First-principles data

the aqueous half-reaction [VOF2(H2O)3] + H⁺ + e⁻ ⇌ [VF2(OH)(H2O)3] by ωB97M-V/SMD//B3LYP-D4 with 12 explicit outer waters (remark: the method's mean absolute error on like measurements is 0.19 V) => E° vs SHE 0.67 V
CdTe, Mo_Cd center, total magnetic moment 3 μB for q = +1 and 4 μB for q = 0 by DD-r²SCAN => donor level (+/0) above Ev 1.01 eV, donor ionization energy (+/0) 0.79 eV
SiO2 (space group P41212, tetragonal), α-cristobalite, shear on (010) along [100], other stresses relaxed by DFT (r2SCAN) => energy increase ΔE relative to the unsheared crystal at 42% shear strain 209.7 meV atom⁻¹, energy increase ΔE relative to the unsheared crystal at 45.5% shear strain 248.2 meV atom⁻¹, energy increase ΔE relative to the unsheared crystal at 49% shear strain 291.3 meV atom⁻¹, energy increase ΔE relative to the unsheared crystal at 52.5% shear strain 338.6 meV atom⁻¹
β-Si3N4 (10-10) surface without adsorbates, surface N atom (bonded to 3 Si; 2.0 Å below the adsorbate-free surface's top heavy atom; N-Si 1.72 to 1.75 Å) beside reacted SiH4 (split into SiH3 (on N) and H (on Si)), coverage 0.76 × 10¹⁴ cm⁻² by PBEsol ΔSCF on r²SCAN+rVV10 geometries (remark: its lab check passed, but had no case like this; other products may be lower) => BE(N 1s) relative to E_vac of the surface prior to adsorption (single-line experimental calibration) 402.93 eV, N 1s BE shift from the substrate signal -0.73 eV
single Cr atom adsorbed on clean orthorhombic NiSi(010) (Pnma axes, b shortest) by r²SCAN+rVV10 (remark: this method missed its lab check on metal adatoms; the adatom is metastable, as it's lower once it enters or rearranges the surface; the thin slab distorts; the surface is metastable, as it has a lower form) => energy of adsorption from the free atom (negative for stable adsorption) -3.715 eV
amorphous oxide of In and Zn in the atomic ratio 1:3, Zn atom (bonded to 5 O; 2.73 Å from the defect) at an O vacancy with one H 2.2 Å away (charge -1; as H on metal; the missing O was bonded to 1 In and 3 Zn; the metals nearest to the vacant site are Zn at 1.6 Å, In at 1.9 Å, Zn at 2.1 Å, Zn at 2.2 Å and Zn at 3.2 Å) by LAK on r²SCAN geometries (remark: such values missed their lab check; a learned potential made the glass; the structure isn't a minimum in HSE06; it may ionize in a larger cell; metals trap two of the electrons, and in HSE06 such forms are almost never as stable as charge +1) => C_Q (e²qQ/h) of ⁶⁷Zn 12.4 MHz
single silver adatom at the B-type step edge, with its triangular microfacet, on gold (111) by RPBE (remark: the same calculation in r2SCAN+rVV10 missed its lab check on barriers) => hopping activation energy on the upper side of the step, on the terrace 0.067 eV, ledge diffusion barrier, hopping at the foot of the step 0.184 eV, E_hop for descent over the step (from the upper edge) 0.228 eV, EES (hopping), descent saddle relative to terrace saddle 0.078 eV, activation energy for step descent via the exchange mechanism, starting at the upper edge 0.344 eV, Ehrlich–Schwöbel barrier via atomic exchange (saddle-point energy at the step minus that on the terrace) 0.194 eV
free-standing (100) slab of polar orthorhombic (Pca21) Hf0.5Zr0.5O2 with 6 cation layers, spontaneous polarization along c, alternate-plane Hf/Zr ordering, 1×2 surface cell, unterminated, 2 Sc_Hf and 1 V_O in a 51 Å² cell, dopants in the central cation layers by LDA on r²SCAN+rVV10 geometries (remark: not checked against measurements; the doped film is only metastable; includes a rearrangement of a face) => solution energy of scandium for host + bixbyite Sc2O3 → Sc-doped host + monoclinic HfO2 0.505 eV per Sc
amorphous 1:2:1 indium-gallium-zinc oxide, O atom (bonded to 2 In, 1 Ga and 1 Zn at 2.07 to 2.20 Å), melt-quench model no. 8, without defects by HSE06 on r²SCAN geometries (remark: such values missed their lab check; a learned potential made the glass) => ¹⁷O quadrupolar coupling constant C_Q 2.48 MHz
a bilayer of PtSSe (S-Pt-Se from the bottom) on GaS in AbbA BaC stacking, sites lettered from the bottom, anions in capitals, strained to a common lattice by rev-vdW-DF2 (remark: not checked against measurements) => VBM relative to the vacuum level above -5.433 eV, CB edge position vs. top vacuum level -4.288 eV
wurtzite-type GaN with magnesium substituted on 12.5% and germanium on 12.5% of the cation sites, stress-free, single Ga36Mg6Ge6N48 special quasirandom structure, lowest-barrier path found without constraints for polarization reversal in 48 formula units by r²SCAN+rVV10 => volume per cation at the transition state 23.39 Å³, lattice parameter ratio c/a of the transition-state structure 1.635, theoretical band-gap energy (at the transition state) 1.71 eV
amorphous In-Ga-Zn oxide (In:Ga:Zn = 2:1:3), Zn atom (bonded to 4 O; 3.06 Å from the defect) at an O vacancy (charge +2; the missing O was bonded to 1 In and 3 Zn; nearest metals Zn at 1.9 Å, Zn at 2.1 Å, In at 2.5 Å, Zn at 2.6 Å and Zn at 3.1 Å) by DFT (r2SCAN) (remark: not checked against measurements; a learned potential made the glass; without the cell's charged background, about 0.2 eV higher per unit of positive charge; with the core hole its sign may differ) => initial-state contribution to the Zn 1s binding energy shift from the average over Zn atoms in the defect-free film 0.31 eV, ΔEB(Zn 1s, initial state) with respect to the same site in the defect-free cell -0.10 eV